Within r2SCAN+rVV10, Rb2Cd2PuTe4 in C2/m is found to have an unsigned on-site spin magnetic moment (Pu, w/ SOC) of 5.21 μ_B.
Li6NpO6 in R-3m, no. 166 was studied in r2SCAN+U, where its unsigned on-site spin magnetic moment (Np, w/ SOC) equals 0.98 μ_B.
Cl6CsNpV in P312, no. 149 was studied in r2SCAN+U+rVV10, where its unsigned on-site spin magnetic moment (Np, w/ SOC) equals 3.55 μ_B and its unsigned on-site spin magnetic moment (V, w/ SOC) equals 2.49 μ_B.
Within r²SCAN, Fe4Pd15Sb in P4/mmm, no. 123 is found to have an unsigned on-site spin magnetic moment (Fe, w/ SOC) of 3.58 μ_B.
Within r²SCAN, AuGaV2 in P4/mmm, no. 123 is found to have an unsigned on-site spin magnetic moment (V, w/ SOC) of 1.69 μ_B.
TaVPd6 in P4/mmm was studied in r²SCAN, where its unsigned on-site spin magnetic moment (V, w/ SOC) equals 2.19 μ_B.
NaRb2Se4U in P2/m, no. 10 was studied in r2SCAN+rVV10, where its unsigned on-site spin magnetic moment (U, w/ SOC) equals 1.20 μ_B.
Within r2SCAN+rVV10, GdHICl in P-3m1 is found to have an unsigned on-site spin magnetic moment (Gd, w/ SOC) of 6.84 μ_B.
Within r²SCAN, FeK4Np3O12 in Im-3m, no. 229 is found to have an unsigned on-site spin magnetic moment (Fe, w/ SOC) of 3.54 μ_B.
Within r²SCAN, Cr2PdPt9 in P4/mmm, no. 123 is found to have an unsigned on-site spin magnetic moment (Cr, w/ SOC) of 3.14 μ_B and an unsigned on-site spin magnetic moment (Pd, w/ SOC) of 0.20 μ_B.
Cl6TcTl2 in Fm-3m, no. 225 was studied in r2SCAN+rVV10, where its unsigned on-site spin magnetic moment (Tc, w/ SOC) equals 2.02 μ_B.
Cl6Fr2Tc in Fm-3m, no. 225 was studied in r2SCAN+rVV10, where its unsigned on-site spin magnetic moment (Tc, w/ SOC) equals 2.06 μ_B.
Within r²SCAN, CuFeHfZr in F-43m, no. 216 is found to have an unsigned on-site spin magnetic moment (Hf, w/ SOC) of 0.31 μ_B, an unsigned on-site spin magnetic moment (Zr, w/ SOC) of 0.35 μ_B, an unsigned on-site spin magnetic moment (Fe, w/ SOC) of 1.66 μ_B and a net spin moment with SOC of 0.34 μB per formula unit.
F8Li2Pu in C2/m, no. 12 was studied in r²SCAN, where its unsigned on-site spin magnetic moment (Pu, w/ SOC) equals 1.83 μ_B and its net spin moment with SOC equals 1.89 μB per formula unit.
Within r²SCAN, VPt9In2 in P4/mmm is found to have an unsigned on-site spin magnetic moment (V, w/ SOC) of 1.29 μ_B.
Mo2FePt in Pmmm was studied in r²SCAN, where its unsigned on-site spin magnetic moment (Fe, w/ SOC) equals 2.50 μ_B.
Within r2SCAN+U, NaO3Pu in Pnma, no. 62 is found to have an unsigned on-site spin magnetic moment (Pu, w/ SOC) of 2.59 μ_B and a net spin moment with SOC of 2.84 μB per formula unit.
CsF6InNp in P312, no. 149 was studied in r2SCAN+U, where its unsigned on-site spin magnetic moment (Np, w/ SOC) equals 2.46 μ_B and its net spin moment with SOC equals 2.87 μB per formula unit.
Within r²SCAN, MoPt12Rh3 in P4/mmm, no. 123 is found to have an unsigned on-site spin magnetic moment (Mo, w/ SOC) of 0.33 μ_B, an unsigned on-site spin magnetic moment (Rh, w/ SOC) of 0.06 μ_B, an unsigned on-site spin magnetic moment (Pt, w/ SOC) of 0.02 μ_B and a net spin moment with SOC of 0.02 μB per formula unit.
Ba3MgO9Pt2 in P63/mmc, no. 194 was studied in r²SCAN, where its unsigned on-site spin magnetic moment (Pt, w/ SOC) equals 0.00 μ_B, its unsigned on-site spin magnetic moment (O, w/ SOC) equals 0.00 μ_B and its net spin moment with SOC equals 0.00 μB per formula unit.
BiNiO6Pu in P-31c, no. 163 was studied in r2SCAN+U, where its unsigned on-site spin magnetic moment (Ni, w/ SOC) equals 1.67 μ_B and its unsigned on-site spin magnetic moment (Pu, w/ SOC) equals 1.19 μ_B.
Within r2SCAN+rVV10, Sc3Se8Tl3U in R-3m, no. 166 is found to have an unsigned on-site spin magnetic moment (U, w/ SOC) of 1.82 μ_B.
CsCl-type RhYb was studied in r²SCAN, where its unsigned on-site spin magnetic moment (Yb, w/ SOC) equals 0.45 μ_B and its net spin moment with SOC equals 0.47 μB per formula unit.
Within r2SCAN+rVV10, Tl3Mn2CrTe6 in C2/m is found to have an unsigned on-site spin magnetic moment (Mn, w/ SOC) of 4.20 μ_B, an unsigned on-site spin magnetic moment (Cr, w/ SOC) of 3.31 μ_B and a net spin moment with SOC of 11.35 μB per formula unit.
Rb2AmTa2O7 in I4/mmm was studied in r²SCAN, where its unsigned on-site spin magnetic moment (Am, w/ SOC) equals 6.09 μ_B.
NpO4P in P21/c, no. 14 was studied in r2SCAN+U, where its unsigned on-site spin magnetic moment (Np, w/ SOC) equals 3.41 μ_B and its net spin moment with SOC equals 1.94 μB per formula unit.
Within r2SCAN+rVV10, PaPu2S6Tl2 in C2/m, no. 12 is found to have an unsigned on-site spin magnetic moment (Pa, w/ SOC) of 0.72 μ_B and an unsigned on-site spin magnetic moment (Pu, w/ SOC) of 4.55 μ_B.
Pb2FePuO8 in Cmmm was studied in r2SCAN+U, where its unsigned on-site spin magnetic moment (Fe, w/ SOC) equals 4.02 μ_B and its unsigned on-site spin magnetic moment (Pu, w/ SOC) equals 2.58 μ_B.
Within r2SCAN+U, Br6CsPuRb2 in P21/c, no. 14 is found to have an unsigned on-site spin magnetic moment (Pu, w/ SOC) of 4.64 μ_B and a net spin moment with SOC of 4.86 μB per formula unit.
Within r²SCAN, AlAuEu in Pnma, no. 62 is found to have an unsigned on-site spin magnetic moment (Eu, w/ SOC) of 6.75 μ_B.
CsReCl6 in R-3 was studied in r2SCAN+rVV10, where its unsigned on-site spin magnetic moment (Re, w/ SOC) equals 1.20 μ_B and its net spin moment with SOC equals 1.94 μB per formula unit.
K3TlPu2Se6 in C2/m was studied in r2SCAN+rVV10, where its unsigned on-site spin magnetic moment (Pu, w/ SOC) equals 4.04 μ_B and its net spin moment with SOC equals 7.77 μB per formula unit.